[DFT-r2SCAN] monoclinic HgPb2O2Cl2 (No. 12): hole conductivity effective mass (directional harmonic mean) = 1.037 m₀
[DFT (LDA)] C12H10P2Te2 (P1), at 2 GPa: hole conductivity effective mass (directional harmonic mean) = 0.991 m₀
[DFT-r2SCAN] trigonal AlGaP2 (No. 156): hole conductivity effective mass (directional harmonic mean) = 0.350 m₀
[DFT-r2SCAN] Rb2BaSiSe4 (I-42m) (remark: doubtful): hole conductivity effective mass (directional harmonic mean) = 1.523 m₀
[r²SCAN+rVV10] YGaI2Cl2 (P-1), +2% biaxial strain in the (001) plane, other dimensions held: hole conductivity effective mass (directional harmonic mean) = 0.789 m₀, strain energy per atom = 2.504 meV atom⁻¹, average in-plane stress (tensile positive) = 0.534 GPa
[r²SCAN+D3(BJ)] 1T-Sc2CCl2: hole conductivity effective mass (directional harmonic mean) = 1.022 m₀, Hill-averaged shear modulus GH = 30.96 GPa, VRH Young's modulus = 76.88 GPa, stiffness matrix element C11 = 181.9 GPa, stiffness matrix element C12 = 44.14 GPa
[r²SCAN+D3(BJ)] Hf2PtS6 (P-3m1): hole conductivity effective mass (directional harmonic mean) = 0.966 m₀, Hill-averaged shear modulus GH = 30.30 GPa, VRH Young's modulus = 73.80 GPa, stiffness matrix element C11 = 170.2 GPa, stiffness matrix element C12 = 37.49 GPa
[rVV10] monoclinic C4O6 (No. 14) (remark: doubtful): hole conductivity effective mass (directional harmonic mean) = 5.105 m₀
[OFR2] ZnV2O6 (Amm2) (remark: doubtful): hole conductivity effective mass (directional harmonic mean) = 1.670 m₀
[DFT-r2SCAN] trigonal Ag2SrBaP2 (No. 164): hole conductivity effective mass (directional harmonic mean) = 0.121 m₀
[DFT-r2SCAN] Fr9SbP2 (Immm) (remark: doubtful): hole conductivity effective mass (directional harmonic mean) = 0.982 m₀
[r²SCAN+D3(BJ)] beta-TeO2 (Pbca), +1.6% uniaxial strain along [001], other dimensions held: hole conductivity effective mass (directional harmonic mean) = 0.885 m₀